Calculated properties

- TaTiGe2 [P2/m]: HSE lowest zone-centre optic mode frequency (negative when imaginary) 27.42 1/cm
- Cu2Te2Se [C2/m], on the lattice of Ag2Te2Se: r²SCAN lowest zone-centre optic mode frequency (negative when imaginary) -94.59 1/cm
- BaRuRhP2 [I-4m2]: r²SCAN lowest zone-centre optic mode frequency (negative when imaginary) 76.57 1/cm
- Cs2AuCdI [P4/nmm], at 6 GPa: PET-OMat-S (machine-learned potential) lowest zone-centre optic mode frequency (negative when imaginary) 14.21 1/cm
- Zr2Ti3VO2 [Imm2], -1.2% uniaxial strain along [010]: PET-MAD-S 1.6 (machine-learned potential) lowest zone-centre optic mode frequency (negative when imaginary) 113.9 1/cm
- GdRhH6 [R-3m]: HSE lowest zone-centre optic mode frequency (negative when imaginary) 69.71 1/cm
- CuAgBi [P6_3mc]: r²SCAN lowest zone-centre optic mode frequency (negative when imaginary) 39.98 1/cm
- ScZnAg2 [P4mm]: GGA-PBEsol lowest zone-centre optic mode frequency (negative when imaginary) 117.2 1/cm
- Rb3VO4 (rubidium orthovanadate) [P-43m]: PET-OMat-S (machine-learned potential) lowest zone-centre optic mode frequency (negative when imaginary) 44.78 1/cm
- wurtzite MgSe [P63mc], +0.75% biaxial strain in the (11-20) plane: GGA-PBEsol lowest zone-centre optic mode frequency (negative when imaginary) 53.75 1/cm, mean electronic dielectric constant ε_∞ 4.754, n_avg (long-wavelength limit, mean over directions) 2.180; vs experimental value: unstrained MgSe (phase not stated): refractive index = 2.42 (at 589 nm); unstrained MgSe (rock-salt, Fm-3m): electronic permittivity = 5.95
- ZrRhAu2 [P4/mmm]: HISS lowest zone-centre optic mode frequency (negative when imaginary) 87.48 1/cm
- Zr2NiSn [P21/m]: GGA-PBEsol lowest zone-centre optic mode frequency (negative when imaginary) 64.75 1/cm
- SrPdGa [P-6m2]: GGA-PBEsol lowest zone-centre optic mode frequency (negative when imaginary) 92.97 1/cm, e-ph resistivity at room temperature (I ∥ ab) 22.31 μΩ cm, phonon contribution to the c-axis resistivity at room temperature 44.13 μΩ cm, total EPC strength λ 0.695, mean free path of electrons at room temperature 4.966 nm
- Ta4Pd [I4/mmm]: EAM (force field) lowest zone-centre optic mode frequency (negative when imaginary) 81.86 1/cm
- CdHgS2 [I-42d], +1.5% biaxial strain in the (100) plane: Stillinger-Weber (force field) lowest zone-centre optic mode frequency (negative when imaginary) 88.06 1/cm
- La8AgAuAl2 [I4/mmm], +4.5% shear strain between [100] and [001]: r²SCAN lowest zone-centre optic mode frequency (negative when imaginary) 32.92 1/cm
- LuZrZnCd [I4/mmm]: GGA-PBEsol lowest zone-centre optic mode frequency (negative when imaginary) 75.19 1/cm
- Zr3Co [Cmcm], +2.25% shear strain between [010] and [001]: GGA-PBEsol lowest zone-centre optic mode frequency (negative when imaginary) 81.43 1/cm
- antiperovskite tetracobalt nitride, +2% uniaxial strain along [111], other dimensions held: GGA-PBEsol lowest zone-centre optic mode frequency (negative when imaginary) 99.99 1/cm
- NaAgLiSb [P6_3mc], -1% biaxial strain in the (0001) plane: GGA-PBEsol lowest zone-centre optic mode frequency (negative when imaginary) 50.34 1/cm
- ordered Mg0.25Zn0.75Te [P3m1]: PET-OMat-S (machine-learned potential) lowest zone-centre optic mode frequency (negative when imaginary) 29.95 1/cm
- Sr2GeO4 [I4/mmm], +1.5% biaxial strain in the (001) plane: GGA-PBEsol lowest zone-centre optic mode frequency (negative when imaginary) 120.7 1/cm, average κ_L at room temperature 6.497 W/(m·K), phonon thermal conductivity κ_ph in the plane normal to c at room temperature 6.444 W/(m·K), lattice contribution to the c-axis thermal conductivity at room temperature 6.604 W/(m·K), orientation-averaged phonon thermal conductivity at room temperature for isotopically pure material 6.522 W/(m·K)
- SrAl2S4 (strontium thioaluminate) [I422], +0.8% biaxial strain in the (110) plane: HSE lowest zone-centre optic mode frequency (negative when imaginary) 60.65 1/cm
- LaThN2I [P2_1/m], at 1 GPa: HISS+SOC lowest zone-centre optic mode frequency (negative when imaginary) 37.77 1/cm